ThNiSn (space group F-43m), (100) surface, no spin by r2SCAN meta-GGA → surface energy 1.29 J/m²